{"formula": "rearranged form of hydroxylated hexagonal La2O3(0001), with OH, after replacing 5.0 OH per nm² by Br", "case": "reaction OH(surface) + 1/2 Br2(g) → Br(surface) + 1/2 O2(g) + 1/2 H2(g), 1.20 nm² cell", "xc": "r2SCAN+rVV10", "remark": "not checked against measurements; a rebuilt layer, which a real surface needn't reach", "mean reaction energy (from zero up to this coverage) [eV]": 0.93}
{"formula": "amorphous Si2N2O slab with 1.7 NH2/nm², 3.4 OH/nm² and 3.4 NH/nm² on its surface", "case": "O atom (in HO2; bonded to O, and to Si of the surface) of the adsorbed product of the step NH2* + H2O2 → OOH* + NH3, at a coverage of 0.85/nm²", "xc": "r2SCAN+rVV10", "remark": "one small patch, and a learned potential made the glass; the surface is metastable, as it has a lower form; the product may have lower forms", "bond length O-O [Å]": 1.47, "bond length O-Si (to the surface) [Å]": 1.66, "height above the adsorbate-free surface's top heavy atom [Å]": -0.1}
{"formula": "ZrO2/SiO2 bilayer on (001) silicon", "case": "Si atom (bonded to 3 Si at 2.39 to 2.44 Å; 0.0 Å from the defect's centre; 0.2 Å into the Si from the Si/SiO2 interface at the channel's upper face) at a Si dangling bond (backed by three Si) (charge -1; 0.2 Å into the Si from the Si/SiO2 interface at the channel's upper face) in a stack", "xc": "HSE06 ΔSCF", "remark": "atoms' shifts narrowly missed their lab check; one small model of the interface; the frozen core made Si's shifts 12% too large in test molecules", "core-level Si 2p binding-energy shift (relative to the same atom without the defect) [eV]": -1.49}
{"formula": "ordered In0.5Al0.5P", "sg": "P-4m2, tetragonal", "case": "Cr_{Al}", "xc": "HSE", "remark": "less sure for a partly filled d or f shell; a charge may not be stable; this method missed its lab check", "transition level above valence band (-1/-2) [eV]": 2.25, "transition level below conduction band (-1/-2) [eV]": 0.02}
{"formula": "wurtzite AlN", "case": "C_{N}–Sc_{Al} center, charge 0, spin 1/2, about C3v symmetry, nucleus: N with 4 Al at 1.90 to 1.93 Å, 5.13 Å from the atom with the most spin", "xc": "r2SCAN on HSE06 geometries", "remark": "in a test radical the isotropic part was over 25% off the all-electron value", "isotropic ¹⁴N hyperfine coupling a [MHz]": 0.46, "axial ¹⁴N hyperfine coupling b (A∥ = a + 2b) [MHz]": 0.26}
{"formula": "Hf_i in amorphous InGaZnO4", "case": "charge state +4, averaged over cells", "xc": "r²SCAN", "remark": "a learned potential made the glass", "Bader charge of Hf (at the transition state of migration) [e]": 2.63, "net spin moment (at the transition state of migration) [μB]": 0.0, "distance from Hf to its nearest atom (at the transition state of migration) [Å]": 1.96, "strain energy of the glass (at the transition state of migration) [eV]": 10.37}
{"formula": "W", "sg": "Im-3m", "case": "Au migration by the vacancy mechanism, path: the lowest for long-range travel, on W's site, paired with a vacancy of W", "xc": "GGA-PBEsol", "remark": "this method missed its lab check", "migration volume (positive if pressure raises the barrier) [Å³]": 1.0, "slope of the migration barrier with tensile biaxial strain in the (110) plane (minimum over orientations) [meV/%]": -80, "slope of the migration barrier with tensile biaxial strain in the (110) plane (maximum over orientations) [meV/%]": 59, "slope of the migration barrier with tensile strain under uniaxial stress along [100] (minimum over orientations) [meV/%]": -17, "slope of the migration barrier with tensile strain under uniaxial stress along [100] (maximum over orientations) [meV/%]": 8}
{"formula": "amorphous indium zinc oxide with an atomic In:Zn ratio of 1:5", "case": "O atom (of a hydroxyl; neighbours Zn at 2.01 Å (which has 4 O), Zn at 2.14 Å (4 O), In at 2.49 Å (6 O); H at 0.976 Å; 0.98 Å from the defect) at interstitial H (charge +1; as a hydroxyl; nearest metals Zn at 2.4 Å, Zn at 2.4 Å, Zn at 2.6 Å, Zn at 2.6 Å and In at 2.7 Å)", "xc": "r²SCAN", "remark": "such values missed their lab check; a learned potential made the glass", "quadrupole coupling C_Q of ¹⁷O [MHz]": -5.47, "field-gradient asymmetry η": 0.02}
{"formula": "CuAu-type In0.5Ga0.5As", "case": "Zn_{Ga}–V_{As} center, ordered alloy, lowest-energy configuration for each charge state", "xc": "HSE", "remark": "not checked against measurements", "lowest principal value of the elastic dipole (positive if it expands the crystal) (charge +2, Fermi level at the valence band top) [eV]": 5.5, "middle principal value of the elastic dipole (positive if it expands the crystal) (charge +2, Fermi level at the valence band top) [eV]": 8.9, "highest principal value of the elastic dipole (positive if it expands the crystal) (charge +2, Fermi level at the valence band top) [eV]": 14.2}
{"formula": "cubic BAs", "case": "Cd_{B}", "xc": "DD-RSH-CAM", "distance from the Cd atom to its nearest neighbour, As (charge +1) [Å]": 2.37, "displacement of the Cd atom from the lattice site (charge +1) [Å]": 0.06, "distance from the Cd atom to its nearest neighbour, As (charge 0) [Å]": 2.36, "displacement of the Cd atom from the lattice site (charge 0) [Å]": 0.06}
{"formula": "the reaction Al(N(CH3)2)2(dmap)* → Al(N(CH3)2)2* + dmap* on Al-terminated NiAl(100)", "case": "dmap: 1-dimethylamino-2-propoxide", "xc": "harmonic transition-state theory on RPBE//rev-vdW-DF2", "log10 of the forward rate constant in s⁻¹ (200 °C)": 10.0, "log10 of the forward rate constant in s⁻¹ (300 °C)": 10.5, "log10 of the forward rate constant in s⁻¹ (400 °C)": 10.9, "log10 of the backward rate constant in s⁻¹ (300 °C, per site at unit coverages)": 7.4, "log10 of the reaction probability per collision from the gas (300 °C)": -0.4}
{"formula": "Zn diffusion in bulk Ir", "xc": "r²SCAN", "remark": "this method missed its lab check", "activation energy including any defect formation [eV]": 4.11}
{"formula": "c-Si", "case": "S_{Si}–F_{i} center, charge 0, spin 1/2, about Cs symmetry, nucleus: Si with 4 Si at 2.36 to 2.37 Å, 5.88 Å from the atom with the most spin, mean of 2 alike", "xc": "r2SCAN on HSE06 geometries", "remark": "probably depends on the cell's size; sensitive to the k-mesh", "net spin on the atom (in its Voronoi cell) [electrons]": 0.007}
{"formula": "splitting of Co(CH2CHCH2)(CO)3* into Co(CO)3* and CH2CHCH2* on the silicon-terminated (111) face of CoSi2 already carrying 6.1 adsorbed iodine atoms per square nanometer", "case": "cell cross-section 1.49 nm^2", "xc": "harmonic transition-state theory on rev-vdW-DF2", "remark": "this method missed its lab check on clean surfaces' barriers; the barrier may be far too high, as the path may not begin at the reactant's lowest pose; the layer rearranges into a higher form than its reference, and a lower one may exist; the search may have missed a lower arrangement of the layer; a lower path may have been missed; may be too fast, as any rise to the separated fragments isn't counted", "log10 of the forward rate constant in s⁻¹ (200 °C)": -6.2, "log10 of the forward rate constant in s⁻¹ (300 °C)": -3.1, "log10 of the forward rate constant in s⁻¹ (400 °C)": -0.9, "log10 of the reaction probability per collision from the gas (300 °C, if the layer doesn't block it)": -16.8}
{"formula": "first intermediate in the aqueous cleavage of the Si-O bond of Si(OH)2F-OH by HF with HCl", "case": "3 further explicit waters, etchant at 1 mol/L, its parts already together, associative path; at this point: adduct", "xc": "B3LYP-D4/C-PCM", "Si-O distance (bond to the leaving group) [Å]": 1.697}
{"formula": "layered hexagonal AlN co-doped with 12.5 cat% B and 12.5 cat% Gd, held flat", "case": "stress-free, Al36B6Gd6N48 SQS supercell, one configuration", "xc": "r2SCAN+rVV10", "effective coordination number of Al": 4.2, "mean bond length of Al [Å]": 1.937, "effective coordination number of Gd": 4.5, "mean bond length of Gd [Å]": 2.255, "effective coordination number of B": 2.7, "mean bond length of B [Å]": 1.483}